Calculated properties

At the r2SCAN+rVV10 level, Na4SmTm3Te8 (No. 166) (remark: 4f levels left out) shows a computed Eg^SOC of 1.14 eV.
According to DFT (r2SCAN), Os4Al13 (C2/m) has a wavelength of the reflectance dip of 690 nm and a reflectivity at the bottom of the spectral dip of 35 %.
At the r2SCAN+U level, La2MnFeO6 (No. 2) shows a CBM effective mass of 1.40 mₑ.
According to r2SCAN+rVV10, Ba2AlSbSe5 (No. 36) has an absolute value of the nuclear quadrupole coupling constant of antimony of 176 MHz and a max. NQR freq. (Sb) of 52.9 MHz.
According to DFT (r2SCAN), La3Mg7In4 (No. 12) has an ωp of 2.38 eV, a root mean square (RMS) electron velocity on the Fermi surface of 4.01 ×10⁵ m/s, a figure of merit ρ0λ of 37.8 ×10⁻¹⁶ Ω m², a minimum plasma frequency of 2.03 eV, a plasma frequency along the direction where it is highest of 2.77 eV and a ρλ product along the best axis of 29.0 ×10⁻¹⁶ Ω m².
At the DFT (r2SCAN) level, Li2Sr6Cr2ON8 (No. 2) shows a m*h (8° off [1−10]) of 1.5 mₑ, a m*h (14° off [011]) of 4.6 mₑ and a m*h (7° off [11−1]) of 7.9 mₑ.
According to r2SCAN+rVV10, C28H30MnN6O8S2 (No. 2) has a CBM effective mass of 6.70 mₑ.
At the r2SCAN+U level, Fe3CrV4O16 (No. 5) shows a CBM effective mass of 9.90 mₑ.
At the DFT (r2SCAN) level, Y2GaSi2 (No. 71) shows a maximum ρλ over the transport axes of 26.7 ×10⁻¹⁶ Ω m².
At the DFT (r2SCAN) level, Sr12Ca3Mg (P4/mmm) shows a nearest-neighbour bond length d(Sr–Mg) of 3.96 Å, a NN Sr–Sr separation of 3.96 Å and a nearest-neighbour bond length d(Sr–Ca) of 4.20 Å.
At the DFT (r2SCAN) level, RbY(SeO4)2 (P-3m1) shows an EFG tensor eigenvalue Vzz for Se of -7.30 ×10²¹ V/m² and a η of the EFG at Se of 0.00.
At the hybrid DFT (HSE06) level, Rb2UNpN4 (No. 10) shows a computed bandgap of 1.23 eV.
At the r2SCAN+rVV10 level, Tl2GeI2Cl2 (No. 139) shows an EFG tensor eigenvalue Vzz for Tl of -2.24 ×10²¹ V/m², a η of the EFG at Tl of 0.00, an EFG tensor eigenvalue Vzz for Ge of -2.61 ×10²¹ V/m², a η of the EFG at Ge of 0.00, an absolute value of the nuclear quadrupole coupling constant of germanium of 12.4 MHz and a max. NQR freq. (Ge) of 2.06 MHz.
According to r2SCAN+rVV10 shifted to the HSE06 gap, Li2BaCl4 (No. 122) has a long-wavelength index of refraction of 1.67, a high-frequency dielectric constant ε∞ of 2.77, an index of refraction n for 589 nm light of 1.69, a double refraction at long wavelengths of 0.005, an optical birefringence at 589 nm of 0.006 and a Vd of 48.
According to DFT (r2SCAN), Ti3Mn2Ga (No. 123) has a G-modulus of 78.1 GPa, a Young modulus of 202 GPa, a Poisson's ratio (μ) of 0.30, a ρ of 6.43 g/cm³, a bulk modulus B of 166 GPa and a universal anisotropy factor AU of 0.21.
At the DFT (r2SCAN) level, Ca2Pt3Sn5 (Cmc21) shows a Ca 3d contribution to N(EF) in states per eV per Ca atom of 0.19, a Pt 5d contribution to N(EF) in states per eV per Pt atom of 0.14, a Sn 5s contribution to N(EF) in states per eV per Sn atom of 0.045 and a Sn 5p contribution to N(EF) in states per eV per Sn atom of 0.24.
At the r2SCAN+U level, olivine-type LiCoAsO4 shows a V/N of 10.9 Å³/atom.
At the DFT (r2SCAN) level, Y3MgNi2 (No. 123) shows an avg. Bader vol. (Y) of 18.1 Å³, an avg. Bader vol. (Mg) of 28.9 Å³ and an avg. Bader vol. (Ni) of 24.8 Å³.
At the DFT (r2SCAN) level, V8Mo4Cr (No. 12) shows a R(450 nm) of 57 %, a R(550 nm) of 60 %, a R(633 nm) of 61 % and a R(650 nm) of 61 %.
According to r2SCAN+U, MgMn2(BO3)2 (No. 146) has a CBM effective mass of 0.50 mₑ.
According to hybrid DFT (HSE06), Ce2ON (R-3m) has a computed bandgap of 0.00 eV.
According to DFT (r2SCAN), BaMgPd2Zn2 (No. 164) has an ε2^inter(0.5 eV) of 50, an ε2^inter(0.75 eV) of 37, an ε2^inter(1 eV) of 29, an ε2^inter(1.25 eV) of 21, an ε2^inter(1.5 eV) of 18 and an ε2^inter(2 eV) of 10.
At the hybrid DFT (HSE06) level, Yb-124 (Ba2YbCu4O8) shows a computed smallest direct band-gap energy Eg,dir of 0.15 eV.
At the r2SCAN+rVV10 level, C12H6F6N2O (C2/c) shows an absolute value of the nuclear quadrupole coupling constant of nitrogen of 4.53 MHz and a max. NQR freq. (N) of 3.53 MHz.
According to DFT (r2SCAN), NaCuSe3 (No. 15) has an ε2^inter(0.5 eV) of 31, an ε2^inter(0.75 eV) of 26, an ε2^inter(1 eV) of 17, an ε2^inter(1.25 eV) of 14, an ε2^inter(1.5 eV) of 10 and an ε2^inter(2 eV) of 6.5.
At the r2SCAN+U level, Cu2CoGaO4 (P-3m1) shows a V/N of 10.3 Å³/atom.
According to r2SCAN+rVV10, HgS (No. 59) has an E_above_hull of 120 meV/atom, a cohesion energy of 2.03 eV atom⁻¹, a ρ of 7.68 g/cm³ and a formation energy with SOC of -0.133 eV atom⁻¹. As measured, HgS (cinnabar, P3121) has a formation enthalpy of -13.9 kcal/mol (298 K). As measured, HgS (phase not stated) has a cohesive energy of 391 kJ/mol (heats of formation) and a density of 8.1 g/cm³.
At the DFT (r2SCAN) level, VMnFe4 (P2/c) shows an absolute value of the nuclear quadrupole coupling constant of manganese of 6.72 MHz and a max. NQR freq. (Mn) of 1.99 MHz.
According to r2SCAN+rVV10, Ba7BiTe5 (No. 63) has an average QTAIM charge of Ba of 1.30 e, an average QTAIM charge of Bi of -1.90 e and an average QTAIM charge of Te of -1.44 e.
At the r2SCAN+U level, FeClF (No. 131) shows an EFG tensor eigenvalue Vzz for Fe of 11.5 ×10²¹ V/m², a η of the EFG at Fe of 0.05, an EFG tensor eigenvalue Vzz for Cl of 1.69 ×10²¹ V/m², a η of the EFG at Cl of 0.00, an absolute value of the nuclear quadrupole coupling constant of chlorine of 3.34 MHz and a max. NQR freq. (Cl) of 1.67 MHz.
At the hybrid DFT (HSE06) level, Hg3CdTe4 (No. 215) shows a computed smallest direct band-gap energy Eg,dir of 0.33 eV and a computed Eg^SOC of 0.00 eV.
According to DFT (r2SCAN), La8PdCu2 (No. 12) has a formation energy per atom of -0.20 eV atom⁻¹.